First-principles data

With DFT (PBE), we obtain for TaRuN (space group P4/nmm) a volume of 12.2 Å³/atom.
Calculations on Zr$_3$TaC$_4$ (space group Pm$\bar{3}$m) with DFT-LDA (remark: doubtful: it includes the strain energy of another functional's geometry) yield an energy of formation of -0.91 eV/atom.
With PBE+D3(BJ), we obtain for the (010) surface of AgAlSSe (space group Cc) (d$_{slab}$ = 8.3 Å) (remark: doubtful: it includes the strain energy of another functional's geometry) a surface energy of 0.59 J/m2.
Calculations on the (111) surface of diamond cubic silicon (space group Fd$\bar{3}$m) (H-capped slab of thickness 9.5 Å) with DFT (PBE) yield an ionization energy of 4.84 eV.
Calculations on a (001) film of nickel monosilicide (film thickness ~8 Å) with revPBE yield a work function of 4.44 eV.
Calculations on a sheet of Bi$_3$Sb$_3$Se$_5$S$_4$ with HSE06 hybrid DFT yield an electron affinity of 4.93 eV.
Calculations on a neutral N interstitial in SrGe2 (space group P-3m1) (27-atom cell, Sr-rich) with PBE+D3(BJ) (remark: doubtful: it includes the strain energy of another functional's geometry) yield a defect formation energy of 0.26 eV.
With DFT (PBE), we obtain for hexagonal WSi2 (space group P6422) an energy of formation of -0.27 eV/atom. In the lab, WSi2 (I4/mmm) shows a formation enthalpy of -22.4 kcal/mol (298 K).
With PBE+D3(BJ), we obtain for a sheet of ordered In$_{0.5}$Ga$_{0.5}$S (space group P6$_3$mc) (1L) (remark: doubtful) an electron affinity of 4.54 eV.
With DFT (PBEsol), we obtain for the (001) surface of niobium disulfide (space group P4$_2$/mnm) (d$_{slab}$ = 8.2 Å) a density of states within about 0.2 eV of the Fermi level of 0.543 states/eV per atom.
Calculations on an As atom occupying a Si lattice site (next to 2 Si and 8 Ta) in Ta$_3$WSi$_2$ (space group C2) (25% As-doped) with DFT (PBEsol) (remark: doubtful: the average over energy may be far from the value at the Fermi level itself, and can even change the other way) yield a density of states within about 0.4 eV of the Fermi level of 0.636 states/eV per atom.
With DFT-LDA, we obtain for S substituting for Te (site 2 of 3) in As2Te3 (space group C2/m) (1 in 18) (remark: doubtful) a substitution energy of -0.32 eV.